cubic spinel Co2NiO4 | DFT-PBE (remark: doubtful: it includes the strain energy of another functional's geometry) | formation energy -0.98 eV per atom